PET-OMat-S (machine-learned potential) gives Zr$_2$RuN$_3$ in P-3m1 a volume per atom of 11.2 Å³/atom.
WC predicts that BaPbN2C2S2Cl2 in Pm (-1.6% uniaxial strain along [010]) (remark: doubtful) has an orientationally averaged effective hole mass (harmonic average) of 0.929 m0.
HSE06@PBE gives Ga-jadeite (NaGaSi$_2$O$_6$) a calculated lowest direct bandgap of 6.017 eV.
r²SCAN predicts that Ru2Nb2CN3 in I4/mmm (at 10 GPa) has a volume per atom of 10.1 Å³/atom.
LDA gives manganochromite (manganese chromite) (remark: doubtful: it includes the strain energy of another functional's geometry) a ΔE$_f$ of -2.08 eV/atom.
revPBE gives Hf$_2$WTiO$_8$ in Pm (-1.6% (001) biaxial strain) a D(E) averaged from about 0.4 eV below to about 0.4 eV above E$_F$ of 0.325 states/eV per atom, a spin polarisation near the Fermi level of 30.73 % and a largest atomic spin magnetic moment of 0.374 μ_B.
PBE predicts that InGaPSb in P3m1 (+0.8% (0001) biaxial strain) has a calculated bandgap of 0.00 eV.
PBEsol predicts that HgBa$_2$CoO$_4$ in P4/mmm (uniaxially strained by -0.75% along [100]) has a unit cell dimension c of 9.933 angstrom, a crystal density of 7.141 g cm⁻³, a mean nearest-neighbour distance of 2.144 angstrom, a minimum distance from Co to its nearest neighbors of 1.862 angstrom, a longest Co–neighbour distance in the first coordination sphere of 1.880 angstrom and a mean transverse strain ε$_{trans}$ of 0.211 %.
r²SCAN gives TiVO$_4$ in P2$_1$/c (-0.5% (001) biaxial strain) a D(E) averaged from about 0.4 eV below to about 0.4 eV above E$_F$ of 0.218 states/eV per atom, a spin polarisation near the Fermi level of 99.80 %, a largest atomic spin magnetic moment of 0.998 μ_B, a strain energy of 0.808 meV/atom and an average of the two in-plane principal stresses (tension taken as positive) of -2.195 GPa.
PBEsol predicts that ordered Hf$_{0.75}$Ti$_{0.25}$N in Pm-3m has a volume per atom of 10.9 Å³/atom.
HSE06@PBE predicts that Mg2ZnCdO4 in P-4m2 (+2% uniaxial strain along [110]) has a calculated lowest direct bandgap of 2.940 eV.
SevenNet-0 (machine-learned potential) predicts that PdPtNi$_2$ in P2/m has a ΔE$_f$ of 0.01 eV/atom.
MACE-MPA-0 (machine-learned potential) predicts that cristobalite-type BPO4 in I-4 has a single-crystal elastic constant C44 of 62.93 GPa, a ν$_H$ of 0.102, a longitudinal acoustic velocity (polycrystalline average) of 7.207 km/s, a transverse sound velocity v$_t$ of the polycrystalline aggregate of 4.799 km/s and a θ$_D$ from elastic constants of 700.9 K.
PBEsol gives CV$_2$ in P-3m1 (+2.25% (0001) biaxial strain) a D(E) averaged from about 0.2 eV below to about 0.2 eV above E$_F$ of 0.611 states/eV per atom, a mean Fermi velocity ⟨v$_F$⟩ of 2.169 10⁵ m/s, a strain energy of 17.82 meV/atom and an average of the two in-plane principal stresses (tension taken as positive) of 11.38 GPa.
LAK gives TaPtGe in P4/nmm a volume per atom of 17.7 Å³/atom.
MACE-MPA-0 (machine-learned potential) predicts that WVO$_4$ in Cmmm (uniaxially strained by -2.4% along [100]) (remark: doubtful: it relaxed to a cell whose proportions differ from the given one's by over 8%) has a strain energy of 7.305 meV/atom and a stress along the uniaxial loading direction (positive for tension) of -8.460 GPa.
PBE gives orthorhombic CaHfO3 in Pnma (+0.5% biaxial strain in the (100) plane) an orientationally averaged effective hole mass (harmonic average) of 0.881 m0.
PBEsol gives L12 PdCu$_3$ (+2% (001) biaxial strain) a frequency of the lowest Γ-point optical mode (negative values denote imaginary frequencies) of 140.4 1/cm.
PBE gives a sheet of Bi2Se3 a frequency of the lowest Γ-point optical mode (negative values denote imaginary frequencies) of 37.49 1/cm.
PBE gives PbGa2O4 in Ama2 a ΔE$_f$ of -1.67 eV/atom.
PBE gives DyTbVB2 in Pnma a volume per atom of 18.5 Å³/atom.
r²SCAN predicts that YTaAg$_3$Ga$_3$ in P-4m2 (+0.5% (110) biaxial strain) has a strain energy of 0.452 meV/atom and an average of the two in-plane principal stresses (tension taken as positive) of 0.779 GPa.
PBE+D3(BJ) predicts that NbW$_3$Se$_8$ in Imm2 (-1% (010) biaxial strain) has a longest Se–neighbour distance in the first coordination sphere of 2.575 angstrom and a strain along the (010) plane normal of 0.362 %.
PBEsol gives Ta$_2$TiVC$_4$ in P2/m (+2% (010) biaxial strain) a D(E) averaged from about 0.2 eV below to about 0.2 eV above E$_F$ of 0.398 states/eV per atom, a strain energy of 16.00 meV/atom and an average of the two in-plane principal stresses (tension taken as positive) of 12.60 GPa.